Computed values

crystal & symmetry & functional & result \\
\hline
CaZn2(O2)(PO4)2 & Pbcn & r2SCAN & Zn 3d orbital occupancy per atom 9.9; zinc 3d band centre (filled states only, valence band top at zero) -3.90 eV; P 3p orbital occupancy per atom 1.0; phosphorus 3p band centre (filled states only, valence band top at zero) -4.86 eV; O 2p orbital occupancy per atom 4.9; oxygen 2p band centre (filled states only, valence band top at zero) -3.09 eV \\
Sr$_2$CrMoO$_6$ & P2$_1$/c & r2SCAN+U & Cr 3d orbital occupancy per atom 4.1; chromium 3d band centre (filled states only, valence band top at zero) -3.11 eV; Mo 4d orbital occupancy per atom 3.6; molybdenum 4d band centre (filled states only, valence band top at zero) -5.18 eV; O 2p orbital occupancy per atom 5.1; oxygen 2p band centre (filled states only, valence band top at zero) -3.95 eV \\
Cs$_2$KSbBr$_6$ & P2$_1$/c & r2SCAN+rVV10 & Cs 5p orbital occupancy per atom 6.0; cesium 5p band centre (filled states only, valence band top at zero) -7.11 eV; K 3p orbital occupancy per atom 6.0; potassium 3p band centre (filled states only, valence band top at zero) -12.47 eV; Sb 5s orbital occupancy per atom 2.0; antimony 5s band centre (filled states only, valence band top at zero) -7.28 eV \\
LiAgPbI$_4$ & Imma & r2SCAN+rVV10 & Ag 4d orbital occupancy per atom 9.9; silver 4d band centre (filled states only, valence band top at zero) -2.64 eV; Pb 6s orbital occupancy per atom 2.0; lead 6s band centre (filled states only, valence band top at zero) -6.91 eV; Pb 6p orbital occupancy per atom 1.6; I 5p orbital occupancy per atom 5.4 \\
Rb2Co3S4 & Ibam & r2SCAN & Rb 4p orbital occupancy per atom 6.0; rubidium 4p band centre (filled states only, valence band top at zero) -11.41 eV; Co 3d orbital occupancy per atom 7.5; cobalt 3d band centre (filled states only, valence band top at zero) -2.42 eV; S 3p orbital occupancy per atom 5.0; sulfur 3p band centre (filled states only, valence band top at zero) -3.24 eV \\
Nd$_3$Rh$_4$Ge$_{13}$ & Pm-3n & r2SCAN & Nd 5d orbital occupancy per atom 2.3; E$_F$-referenced center of mass of the occupied Nd 5d partial DOS -3.40 eV; Rh 4d orbital occupancy per atom 8.3; E$_F$-referenced center of mass of the occupied Rh 4d partial DOS -3.38 eV; Ge 4s orbital occupancy per atom 1.5; E$_F$-referenced center of mass of the occupied Ge 4s partial DOS -8.47 eV \\
Sc$_6$InAs$_2$Te$_3$ & C2/m & r2SCAN & As 4s orbital occupancy per atom 1.6; E$_F$-referenced center of mass of the occupied As 4s partial DOS -11.47 eV; As 4p orbital occupancy per atom 4.1; E$_F$-referenced center of mass of the occupied As 4p partial DOS -3.37 eV; Te 5s orbital occupancy per atom 1.7; E$_F$-referenced center of mass of the occupied Te 5s partial DOS -12.39 eV \\
Hf$_3$Zr$_2$Sb$_2$ & C2/m & r2SCAN & Sb 5p orbital occupancy per atom 3.6; E$_F$-referenced center of mass of the occupied Sb 5p partial DOS -3.74 eV \\
U$_3$Co$_4$Ge$_7$ & I4/mmm & r2SCAN & Ge 4s orbital occupancy per atom 1.3; E$_F$-referenced center of mass of the occupied Ge 4s partial DOS -8.75 eV; Ge 4p orbital occupancy per atom 2.6; E$_F$-referenced center of mass of the occupied Ge 4p partial DOS -3.26 eV \\
Ca2TiTaN4 & P2/m & r2SCAN & Ti 3d orbital occupancy per atom 2.3; E$_F$-referenced center of mass of the occupied Ti 3d partial DOS -4.06 eV; Ta 5d orbital occupancy per atom 2.8; E$_F$-referenced center of mass of the occupied Ta 5d partial DOS -5.04 eV; N 2p orbital occupancy per atom 4.4; E$_F$-referenced center of mass of the occupied N 2p partial DOS -4.28 eV \\
C12H9Cl4NO & P-1 & r2SCAN+rVV10 & C 2p orbital occupancy per atom 2.7; carbon 2p band centre (filled states only, valence band top at zero) -4.99 eV; H 1s orbital occupancy per atom 0.6; hydrogen 1s band centre (filled states only, valence band top at zero) -6.27 eV; O 2p orbital occupancy per atom 4.7; oxygen 2p band centre (filled states only, valence band top at zero) -4.96 eV \\
La$_4$Bi$_2$Te & I-42d & r2SCAN+rVV10 & Bi 6p orbital occupancy per atom 3.6; E$_F$-referenced center of mass of the occupied Bi 6p partial DOS -2.46 eV; Te 5s orbital occupancy per atom 1.6; E$_F$-referenced center of mass of the occupied Te 5s partial DOS -12.05 eV; Te 5p orbital occupancy per atom 4.2; E$_F$-referenced center of mass of the occupied Te 5p partial DOS -3.96 eV \\
ordered SrGa$_{0.25}$Al$_{0.75}$ & Pmm2 & r2SCAN & Ga 4s orbital occupancy per atom 1.4; E$_F$-referenced center of mass of the occupied Ga 4s partial DOS -5.95 eV; Ga 4p orbital occupancy per atom 3.0; E$_F$-referenced center of mass of the occupied Ga 4p partial DOS -1.43 eV; Al 3p orbital occupancy per atom 2.9; E$_F$-referenced center of mass of the occupied Al 3p partial DOS -1.36 eV \\
CuGaCrO4 & P4122 & r2SCAN+U & Cr 3d orbital occupancy per atom 4.1; chromium 3d band centre (filled states only, valence band top at zero) -2.15 eV; O 2p orbital occupancy per atom 5.0; oxygen 2p band centre (filled states only, valence band top at zero) -3.56 eV \\
CsRb$_2$HfBr$_8$ & P2/m & r2SCAN+rVV10 & Cs 5p orbital occupancy per atom 6.0; E$_F$-referenced center of mass of the occupied Cs 5p partial DOS -7.85 eV; Rb 4p orbital occupancy per atom 6.0; E$_F$-referenced center of mass of the occupied Rb 4p partial DOS -10.22 eV; Hf 5d orbital occupancy per atom 2.5; Br 4p orbital occupancy per atom 5.4 \\
CaPtAl$_9$ & P6$_3$/mmc & r2SCAN & Pt 5d orbital occupancy per atom 9.0; E$_F$-referenced center of mass of the occupied Pt 5d partial DOS -5.30 eV; Al 3p orbital occupancy per atom 2.2; E$_F$-referenced center of mass of the occupied Al 3p partial DOS -3.92 eV \\
Cs4SrSn3Te9 & R3 & r2SCAN+rVV10 & Cs 5p orbital occupancy per atom 6.0; cesium 5p band centre (filled states only, valence band top at zero) -8.35 eV; Sn 5s orbital occupancy per atom 1.4; tin 5s band centre (filled states only, valence band top at zero) -7.58 eV; Sn 5p orbital occupancy per atom 2.3; Te 5s orbital occupancy per atom 1.8 \\
Nb$_4$Rh$_5$Zn & P4/mmm & r2SCAN & Nb 4d orbital occupancy per atom 4.1; E$_F$-referenced center of mass of the occupied Nb 4d partial DOS -2.50 eV; Rh 4d orbital occupancy per atom 8.3; E$_F$-referenced center of mass of the occupied Rh 4d partial DOS -2.86 eV; Zn 3d orbital occupancy per atom 10; E$_F$-referenced center of mass of the occupied Zn 3d partial DOS -7.04 eV \\
C$_7$H$_{17}$Cl$_2$F$_3$N$_2$O$_4$Pt & P-1 & r2SCAN+rVV10 & C 2p orbital occupancy per atom 2.6; carbon 2p band centre (filled states only, valence band top at zero) -5.51 eV; O 2p orbital occupancy per atom 4.8; oxygen 2p band centre (filled states only, valence band top at zero) -3.99 eV; Cl 3p orbital occupancy per atom 5.5; chlorine 3p band centre (filled states only, valence band top at zero) -1.85 eV \\
TaV$_4$W$_5$ & P4/mmm & r2SCAN & Ta 5d orbital occupancy per atom 4.0; E$_F$-referenced center of mass of the occupied Ta 5d partial DOS -2.32 eV; V 3d orbital occupancy per atom 3.9; E$_F$-referenced center of mass of the occupied V 3d partial DOS -1.58 eV; W 5d orbital occupancy per atom 5.0; E$_F$-referenced center of mass of the occupied W 5d partial DOS -2.15 eV \\
ScMgAl2 & Cmcm & r2SCAN & Sc 3d orbital occupancy per atom 2.2; E$_F$-referenced center of mass of the occupied Sc 3d partial DOS -1.61 eV; Al 3p orbital occupancy per atom 2.6; E$_F$-referenced center of mass of the occupied Al 3p partial DOS -2.84 eV \\
Ni2Ge & P-1 & r2SCAN & Ni 3d orbital occupancy per atom 8.9; E$_F$-referenced center of mass of the occupied Ni 3d partial DOS -2.00 eV; Ge 4s orbital occupancy per atom 1.5; E$_F$-referenced center of mass of the occupied Ge 4s partial DOS -9.67 eV; Ge 4p orbital occupancy per atom 3.0; E$_F$-referenced center of mass of the occupied Ge 4p partial DOS -4.76 eV \\
IrCdTlH$_6$ & P312 & r2SCAN & Ir 5d orbital occupancy per atom 8.1; iridium 5d band centre (filled states only, valence band top at zero) -1.84 eV; Cd 4d orbital occupancy per atom 10; cadmium 4d band centre (filled states only, valence band top at zero) -7.40 eV; Tl 6s orbital occupancy per atom 1.9; thallium 6s band centre (filled states only, valence band top at zero) -3.86 eV \\
Mn & I-43m & r2SCAN & Mn 3d orbital occupancy per atom 5.6; E$_F$-referenced center of mass of the occupied Mn 3d partial DOS -3.18 eV \\